We ran DFT-PBEsol on tetragonal NbRu2RhAl2 [P4mm, #99] and found that its density of states within about 0.2 eV of the Fermi level is 0.498 states/eV per atom.
When Sc3CrHf3N8 [R-3m] is calculated with BLYP (remark: doubtful: it includes the strain energy of another functional's geometry), the formation energy is -1.82 eV/atom.
We ran SevenNet-l3i5 (machine-learned potential) on orthorhombic Ti2ZnO [Cmcm, #63] (remark: without LO-TO splitting) and found that its highest zone-center phonon frequency is 350 cm-1.
We ran DFT (r2SCAN) on rhombohedral AuAgO2 [R-3m, #166] and found that its density is 9.170 g/cm³, its mean distance to the nearest neighbour is 2.098 Å, its lattice constant a is 3.440 Å, its lattice constant c is 17.86 Å and its mean distance from the Au site to its 6 nearest neighbours is 2.183 Å.
We ran hybrid DFT (HSE06) on Ba4CaTe5 [R-3m] (+3% biaxial strain in the (0001) plane) and found that its volume is 42.5 Å³/atom.
When trigonal Ir2TeSeF2 [P3m1, #156] (P3m1 ordering, 50% unlike pairs) is calculated with r2SCAN+rVV10, the volume is 17.5 Å³/atom.
When CsCl-type uranium arsenide is calculated with DFT (LDA), the elastic Debye temperature is 196.4 K.
When α-beryllium bromide is calculated with r2SCAN+D3(BJ), the mean electron effective mass is 0.55 m_e.
When tetragonal Ag2NiAu [P4/mmm, #123] (at a pressure of 3 GPa) is calculated with hybrid DFT (HSE06) (remark: doubtful: the average over energy may be far from the value at the Fermi level itself, and can even change the other way), the density of states within about 0.2 eV of the Fermi level is 0.380 states/eV per atom.
We ran DFT-PBEsol on tetragonal Pb2SeS [P4/mmm, #123] and found that its volume is 27.0 Å³/atom.
When CdMnS2 [Cm] (-1% biaxial strain in the (100) plane) is calculated with SCAN (remark: doubtful), the hole mass (harmonic mean over directions) is 0.681 m_e.
When orthorhombic CF3I [Cmce, #64] is calculated with HSE06+D3(BJ), the mean electron effective mass is 8.26 m_e.
When rhombohedral LuGaB2O6 [R-3, #148] is calculated with MS2, the mean electron effective mass is 0.55 m_e.
We ran vdW-DF on tetragonal ZrPt6Ag [P4/mmm, #123] (+2.4% biaxial strain parallel to (001), zero out-of-plane strain) and found that its density of states within about 0.2 eV of the Fermi level is 0.944 states/eV per atom.
We ran DFT-PBEsol on tetragonal CsMnOSe [P4/nmm, #129] (remark: not the ground state) and found that its net magnetic moment is 1.00 μB/atom.
When SrFe2O6 [P-31m] is calculated with DFT (r2SCAN) (remark: not the ground state), the net magnetic moment is 0.67 μB/atom.
We ran r2SCAN+D3(BJ) on trigonal HfZr3STe7 [P3m1, #156] (+1.6% biaxial strain parallel to (0001)) and found that its strain normal to the (0001) plane is -0.865 %.
When trigonal Fe6O [P-31m, #162] is calculated with r2SCAN-L, the volume is 11.5 Å³/atom.
When rhombohedral KHI2 [R-3m, #166] is calculated with AM05, the elastic constant C13 is 5.67 GPa, the elastic constant C33 is 14.63 GPa, the elastic constant C44 is 1.00 GPa, the Poisson's ratio (Hill average) is 0.404, the longitudinal speed of sound in a polycrystal is 1.783 km/s and the transverse speed of sound in a polycrystal is 0.715 km/s.
When cubic Ba4Pt [Pm-3m, #221] (+1.5% biaxial strain parallel to (001), zero out-of-plane strain) is calculated with DFT-PBEsol, the calculated band gap is 0.00 eV.
When NaAlSiTe4 [I-4] is calculated with SevenNet-l3i5 (machine-learned potential), the volume is 35.5 Å³/atom.
We ran DFT-PBEsol on LuCo2In [Pmma] and found that its volume is 16.6 Å³/atom.
We ran DFT-PBEsol on Ca2IrO4 [I4/mmm] and found that its formation energy is -2.01 eV/atom.
When trigonal MgPd3Cu2 [P-3m1, #164] is calculated with r2SCAN-L, the formation energy is -0.36 eV/atom.
When tetragonal BZO [I4/mcm, #140] is calculated with hybrid DFT (HSE06), the onset of strong absorption (10 per μm) is 5.414 eV, the reflectance at 589 nm is 13.23 %, the refractive index at 589 nm is 2.143, the extinction coefficient at 589 nm is 0.000, the refractive index at 193 nm is 2.772 and the extinction coefficient at 193 nm is 0.583.
We ran DFT-PBEsol on YNi2 [Fd-3m] and found that its density of states within about 0.2 eV of the Fermi level is 0.490 states/eV per atom.
We ran AK13 on tetragonal Ag2CoSnS4 [I-4, #82] (+1% biaxial strain parallel to (001)) and found that its largest spin moment on one atom is 2.423 μB.
When monoclinic Si2H4O2SSe [Pc, #7] is calculated with HSE06+D3, the volume is 14.6 Å³/atom.
When orthorhombic MnCoZn4 [Immm, #71] is calculated with DFT (r2SCAN), the net magnetic moment is 0.84 μB/atom.
When trigonal Ni5Cu4Ge2Sb [P3m1, #156] is calculated with DFT (LDA), the density of states within about 0.4 eV of the Fermi level is 0.505 states/eV per atom.
When monoclinic Mg6Pd4ZnCdSi4 [Cm, #8] is calculated with SG4, the density of states within about 0.4 eV of the Fermi level is 0.276 states/eV per atom.
We ran DFT-PBEsol on Ce2RhCuGe4 [Amm2] and found that its volume is 18.9 Å³/atom.